DFT results

[HSE06] cubic antiperovskite HNa3Te: calculated bandgap energy = 3.53 eV